With DFT-HSE06, we obtain for Cd incorporated on the Ga sublattice next to a native Ga interstitial in wurtzite GaN (charge +1, spin 1/2, about Cs symmetry, nucleus: Ga with 3 N at 1.93 to 2.02 Å, 1 Cd at 2.43 Å and 5 Ga at 2.46 to 2.60 Å, part of the defect and with the most spin) (remark: this charge is never the stable one; the isotropic part lacks core polarization) an isotropic hyperfine parameter a(⁶⁹Ga) of 4251 MHz and a dipolar hyperfine coupling T(⁶⁹Ga) (A∥ = A_iso + 2T) of 63.7 MHz.